Simulation summary

crystal & system & functional & remark & log10 of the uptake selectivity for Cu(111) over SiO2 (ratio of rates) at 150 °C & log10 of the uptake selectivity for Cu(111) over SiO2 (ratio of rates) at 250 °C & log10 of the uptake selectivity for Cu(111) over SiO2 (ratio of rates) at 350 °C \\
\hline
Cu(111) (clean) vs. a-SiO2 (4.1 OH nm⁻²) & initial uptake of bis(N,N'-diisopropylacetamidinato)cobalt with no inhibitor, partial pressure of the precursor: 10 Pa & transition-state theory on rev-vdW-DF2//r2SCAN+rVV10 (no better than guessing on published processes) & this method missed its lab check on sticking probabilities; first steps on ideal surfaces, not a film's selectivity; one patch of a glass that a learned potential made; the slab has a lower form; this approach missed its lab check on selectivity; uptake on Cu(111) may be too high; uptake on SiO2 is rough & 3.3 & 3.2 & 3.0 \\